{"compound": "zinc-blende GeSi", "space_group": "F-43m", "system": "Mg on Ge's site, ordered model, charge -2, no free-carrier scattering", "method": "r²SCAN + T-matrix and Boltzmann transport", "remark": "this method missed its lab check on dopants that give free carriers; the change in the bonds probably reaches beyond the atoms calculated; the real, disordered material conducts heat much less well", "lattice thermal conductivity at 300 K (1e17 defects/cm³) [W/(m K)]": 127, "lattice thermal conductivity at 300 K (1e18 defects/cm³) [W/(m K)]": 124, "lattice thermal conductivity at 300 K (1e19 defects/cm³) [W/(m K)]": 103, "lattice thermal conductivity at 300 K (1e20 defects/cm³) [W/(m K)]": 52.0, "lattice thermal conductivity at 300 K (1e21 defects/cm³) [W/(m K)]": 18.0}
{"compound": "wurtzite AlN", "space_group": "P63mc", "system": "Mn on Al's site, charge -1, 5 unpaired electrons, no free-carrier scattering, 1e20 defects/cm³", "method": "PBEsol (partly with r²SCAN force constants) + T-matrix and Boltzmann transport", "remark": "the same calculation in r2SCAN missed its lab check on dopants that give free carriers; the defect's scattering is probably a little low; leaves out scattering by the defect's spin or reorientation", "lattice thermal conductivity at 300 K (perpendicular to c) [W/(m K)]": 157, "lattice thermal conductivity at 300 K (along c) [W/(m K)]": 151}
{"compound": "MgO", "system": "P_Mg center, defects of charge +1 at 1 × 10²⁰ cm⁻³, no scattering by free electrons or holes", "method": "r²SCAN + T-matrix and Boltzmann transport", "remark": "this method missed its lab check on dopants that give free carriers", "lattice thermal conductivity at 300 K (with only the defect's mass change) [W/(m K)]": 52.9}
{"compound": "3C-SiC", "space_group": "F-43m, #216", "system": "Zn_i center, defects of charge +2 at 1 × 10²⁰ cm⁻³, no scattering by free electrons or holes", "method": "r²SCAN + T-matrix and Boltzmann transport", "remark": "this method missed its lab check on dopants that give free carriers; the defect's scattering is probably a little low; may not be converged in the phonon mesh", "lattice thermal conductivity at 300 K (free paths limited by boundaries to 20 nm) [W/(m K)]": 27.8, "lattice thermal conductivity at 300 K (free paths limited by boundaries to 100 nm) [W/(m K)]": 57.4, "lattice thermal conductivity at 300 K (free paths limited by boundaries to 1000 nm) [W/(m K)]": 94.0}
{"compound": "β-Ga2O3", "space_group": "C2/m", "system": "Er on Ga's site, octahedral Ga site, neutral, 1e20 defects/cm³, averaged over directions", "method": "HSE06 (partly with r²SCAN force constants) + T-matrix and Boltzmann transport", "remark": "the same calculation in r2SCAN missed its lab check", "lattice thermal conductivity at 300 K (free paths limited by boundaries to 20 nm) [W/(m K)]": 4.96, "lattice thermal conductivity at 300 K (free paths limited by boundaries to 100 nm) [W/(m K)]": 7.28, "lattice thermal conductivity at 300 K (free paths limited by boundaries to 1000 nm) [W/(m K)]": 10.4}
{"compound": "C", "space_group": "Fd-3m", "system": "interstitial Co, charge -1, no free-carrier scattering", "method": "HSE06 (partly with r²SCAN force constants) + T-matrix and Boltzmann transport", "remark": "the same calculation in r2SCAN missed its lab check on dopants that give free carriers; rough, as it's largely extrapolated to long waves; from a small supercell, whose images affect the defect strongly", "lattice thermal conductivity at 300 K (1e21 defects/cm³) [W/(m K)]": 127}
{"compound": "alpha-Al2O3", "space_group": "R-3c", "system": "C on O's site, charge +4, C relaxed off the site, like an interstitial beside a vacancy, no free-carrier scattering, 1e20 defects/cm³", "method": "PBEsol (partly with r²SCAN force constants) + T-matrix and Boltzmann transport", "remark": "the same calculation in r2SCAN missed its lab check on dopants that give free carriers; the defect's scattering is probably a little low", "lattice thermal conductivity at 300 K (perpendicular to c) [W/(m K)]": 23.6, "lattice thermal conductivity at 300 K (along c) [W/(m K)]": 23.9}
{"compound": "InP", "system": "vacancy on In's site, charge state -3, free-carrier scattering neglected", "method": "HSE06 (partly with r²SCAN force constants) + T-matrix and Boltzmann transport", "remark": "the same calculation in r2SCAN missed its lab check on dopants that give free carriers; the defect's scattering is probably a little low; the change in the bonds probably reaches beyond the atoms calculated; rough, as it's largely extrapolated to long waves; from a small supercell, whose images affect the defect strongly; a lower structure may have been missed; this charge state may not be the stable one", "lattice thermal conductivity at 300 K (1e21 defects/cm³) [W/(m K)]": 6.00}